O2* → 2 O* on the Si-terminated (112) surface of tetragonal WSi2 with 12.9 preadsorbed O atoms per nm², 1.24 nm² surface supercell | harmonic transition-state theory on RPBE//rev-vdW-DF2 (remark: the surface itself rearranges; the layer rearranges into a higher form than its reference, and a lower one may exist; it may split as it lands; may include a further rebuilding of the surface) | log10 k_f(200 °C) in s⁻¹: 7.7 | log10 k_f(300 °C) in s⁻¹: 8.7 | log10 k_f(400 °C) in s⁻¹: 9.4
zirconium silicate (space group I4_1/amd), P_Si-Al_Si, charge +1, spin 1/2, about Cs symmetry, nucleus: O with 1 Si at 1.63 Å and 2 Zr at 2.12 to 2.31 Å, 2.79 Å from the atom with the most spin, mean of 2 alike | HSE | local p-channel spin population (PAW-sphere projection): 0.028 electrons
the gas-phase ligand exchange SiH(CH3)2(N(CH3)2) + Al(CH3)3 → Si(CH3)3(N(CH3)2) + AlH(CH3)2 | r2SCAN-D4//ωB97X-D3(BJ) (remark: not checked against measurements) | heat of reaction ΔH at 298 K: -2.0 kJ/mol
surface-hydroxylated anatase TiO2(001) (4.7 OH_t/nm²), Ti atom (in C6H16N2Ti; bonded to 2 N, and to 2 O of the surface) of the adsorbed product of the step O-H* + O-Ti(NEtMe)3* → (O)2Ti(NEtMe)2* + HNEtMe (earlier: Ti(NEtMe)4 binds at O-H and loses NEtMe as HNEtMe), coverage = 0.78/nm2 | r2SCAN+rVV10 (remark: the real surface's full reconstruction is left out; the product may have lower forms) | shortest Ti–N bond length: 1.86 Å | max. Ti-N bond distance: 1.88 Å | shortest Ti–O_surf bond distance: 1.88 Å | Ti-O bond length to surface (max): 1.91 Å | height above the topmost non-hydrogen atom of the adsorbate-free surface: 1.0 Å
HfZrO4 (space group Pc), La on Hf's site next to Y on Zr's site, polar orthorhombic phase, Hf and Zr in alternate (001) planes, charge -1, spin 1/2, about C1 symmetry, nucleus: La with 8 O at 2.22 to 3.07 Å, part of the defect, 4.71 Å from the atom with the most spin | HSE (remark: this charge is never the stable one; the defect's images may have set the spin's place; the isotropic part lacks core polarization) | ¹³⁹La isotropic hyperfine coupling constant: 29.3 MHz | ¹³⁹La dipolar hyperfine term A_dip (A∥ = A_iso + 2A_dip): 18.4 MHz
α-quartz silica, Cu_i-Sn_Si, charge +2, spin 1/2, about C1 symmetry, nucleus: Sn with 4 O at 1.86 to 2.00 Å, part of the defect, 2.98 Å from the atom with the most spin | r2SCAN on HSE06 geometries (remark: the isotropic part lacks core polarization) | isotropic ¹¹⁹Sn hyperfine coupling constant A_iso: 48.4 MHz | anisotropic part (A∥ − a)/2 of the ¹¹⁹Sn hyperfine interaction: -2.23 MHz
monoclinic hafnium oxide, Mg_Hf-C_O, charge 0, spin 1, on the O site with 3 Hf at a mean 2.08 Å, about C1 symmetry, nucleus: Hf with 6 O at 2.09 to 2.18 Å and 1 C at 2.34 Å, 2.34 Å from the atom with the most spin | HSE (remark: the ground state is unsure; the isotropic part lacks core polarization) | A_iso(¹⁷⁷Hf): 52.2 MHz | dipolar ¹⁷⁷Hf hyperfine coupling constant T (A∥ = a_iso + 2T): 5.03 MHz
alpha-alumina, Si_Al-Hf_Al, charge 0, atom: Si with 3 O at 1.72 Å, part of the defect | HSE06 ΔSCF on r2SCAN geometries (remark: such values missed their lab check; the frozen core may make Si's shifts 10 to 20% too large) | Si 2p BE shift referenced to the silicon-on-aluminum defect with charge +1: -3.00 eV
elementary step IrH(CO)4* → Ir(CO)4* + H* on O-covered Ir(111) with 7.8 preadsorbed O atoms per nm², 1.03 nm² surface supercell | r2SCAN+rVV10//rev-vdW-DF2 (remark: the same calculation in rev-vdW-DF2 missed its lab check on clean surfaces' barriers; the layer rearranges into a higher form than its reference, and a lower one may exist; the clean surface's value is doubtful) | transition-state energy relative to that on the clean surface, both referenced to the gas phase: 2.15 eV
the reaction CH4* → CH3* + H* on Al/Sc-terminated Al3Sc(111) precovered with 8.6 CH3 per nm², 1.16 nm² cell | harmonic transition-state theory on optB88-vdW//rev-vdW-DF2 (remark: the same calculation in rev-vdW-DF2 missed its lab check on clean surfaces' barriers) | log10 k_f(200 °C) in s⁻¹: -9.8 | log10 k_f(300 °C) in s⁻¹: -6.3 | log10 k_f(400 °C) in s⁻¹: -3.9 | log10 of the reverse rate constant in s⁻¹ at 300 °C, per site at unit coverages: 3.8 | log10 of the reactive sticking probability at 300 °C, assuming no blocking by the layer: -17.3
shorted MIM capacitor with a wurtzite Al0.67Sc0.33N(0001) dielectric and Mo(110) electrodes, 8 cation planes thick, ordered alloy with zigzag chains of the rarer cation, bcc Mo strained to fit the film, single domain, with In in place of all the outermost cations at its top interface, polarized toward the top interface, planes counted from the interface that the polarization points away from | r2SCAN+rVV10 (remark: not checked against measurements; an interface reacted) | layer-resolved out-of-plane cation–anion polar shift (cation layer 1): 0.53 Å | layer-resolved out-of-plane cation–anion polar shift (cation layer 2): 0.50 Å | layer-resolved out-of-plane cation–anion polar shift (cation layer 3): 0.51 Å | layer-resolved out-of-plane cation–anion polar shift (cation layer 4): 0.51 Å | layer-resolved out-of-plane cation–anion polar shift (cation layer 5): 0.51 Å | layer-resolved out-of-plane cation–anion polar shift (cation layer 6): 0.50 Å
product complex (PC) for W(CH3O)2F4 + CH3OH → W(CH3O)3F3 + HF (protolysis, gas phase), spin-zero state | PBE0-D3(BJ)//ωB97X-D3(BJ) (remark: not checked against measurements) | H_rel (298 K, separated reactants as zero): -27.0 kJ/mol